Calculated properties

crystal & symmetry & case & functional & result & experiment \\
\hline
ScCoZn & No. 74 & - & PBEsol+SOC & DOS near E_F (about ±0.2 eV) 0.698 states/eV per atom & - \\
Ga3As2Sb & P63mc & - & HSE06 & calculated VBM–CBM gap 0.3 eV & - \\
Al3Zr & No. 123 & on the lattice of Mg3Zr & LDA & calculated VBM–CBM gap 0.0 eV & unstrained Al3Zr (tetragonal, I4/mmm): band gap = 0 eV (a metal, no gap) \\
ordered PbS0.25Se0.75 & No. 166 & - & B3LYP & calculated VBM–CBM gap 1.1 eV & - \\